Calculated properties

compound	system	method	remark	migration barrier over 10 Å from the lowest-energy site [eV]
an extra Ga atom in amorphous SiBCN with 8% H	charge +1, mean over cells	DD-PBE0 on r2SCAN geometries	not checked against measurements; the glass is a bond-switching model; the guest binds to a flaw of the glass in some cells; may be too low, as a lower state was found; a lower path may be missing	2.31
added Cd atom in a-SiO2	charge 0, mean over cells	HSE06 on r2SCAN geometries	not checked against measurements; a learned potential made the glass	1.58
added K atom in a-Ta2O5	charge +1, mean over cells	HSE06 on r2SCAN geometries	not checked against measurements; a learned potential made the glass; a lower path may be missing	2.79
added Al atom in a-LaAlO3	charge +3, mean over cells	r2SCAN+rVV10 on r2SCAN geometries	not checked against measurements; a learned potential made the glass; a lower path may be missing	3.71
an extra Cu atom in densified amorphous SiO2	charge +1, mean over cells	PBEsol on r2SCAN geometries	not checked against measurements; the glass is a bond-switching model	0.70
interstitial Mo atom in amorphous hydrogenated silicon carbonitride, a-SiCN:H, containing 39 at.% H	charge 0, mean over cells	r2SCAN+rVV10 on r2SCAN geometries	not checked against measurements; the glass is a bond-switching model; an electronic state is unsure; a saddle is unconfirmed; a lower path may be missing; charge or spin leaves the guest in some cells	5.01
added Cu atom in a-Ta2O5	charge +1, mean over cells	PBEsol on r2SCAN geometries	not checked against measurements; a learned potential made the glass	0.85
interstitial Tl atom in amorphous hydrogenated silicon carbonitride, a-SiCN:H, containing 39 at.% H	charge +1, mean over cells	r²SCAN	not checked against measurements; the glass is a bond-switching model	0.98
single interstitial Na atom in a-SiBCN:H with 8% H	charge +1, mean over cells	HSE06 on r2SCAN geometries	not checked against measurements; the glass is a bond-switching model; the guest binds to a flaw of the glass in some cells	1.01
added Ru atom in a-La2Si2O7	charge +2, mean over cells	HSE06 on r2SCAN geometries	not checked against measurements; a learned potential made the glass	2.84
one extra Ca atom in carbon-doped silicon oxide (SiCOH) with a 1:3 methyl-to-Si ratio	charge +2, mean over cells	r2SCAN+rVV10 on r2SCAN geometries	not checked against measurements; the glass is a bond-switching model	1.26
an extra Ru atom in phosphosilicate glass with one P to eight Si	charge 0, mean over cells	DD-PBE0 on r2SCAN geometries	not checked against measurements; the glass is a bond-switching model	1.82
extra sodium atom in phosphosilicate glass with a 1:8 P-to-Si ratio	charge +1, mean over cells	PBEsol on r2SCAN geometries	not checked against measurements; the glass is a bond-switching model	0.87
low-density a-SiO2 with one extra In atom	charge +1, mean over cells	PBEsol on r2SCAN geometries	not checked against measurements; the glass is a bond-switching model	0.34
an extra Cu atom in amorphous In2O3	charge +2, mean over cells	DD-PBE0 on r2SCAN geometries	not checked against measurements; a learned potential made the glass	2.03
added Cu atom in a-HfO2	charge +1, mean over cells	PBEsol on r2SCAN geometries	not checked against measurements; a learned potential made the glass; a lower path may be missing	2.04